PBEsol run on MnNi3Ga2 [P-3m1], (10-10) surface, 14.0 Å thick film finished: DOS within ~0.2 eV of EF = 0.596 states/eV per atom, spin polarisation in the vicinity of the Fermi level = -22.43 %, maximum spin magnetic moment on a single atom = 3.340 μB
PBEsol run on PtAg [R-3m], (10-11) surface, 9.6 Å thick film finished: E_surf = 1.55 J m⁻²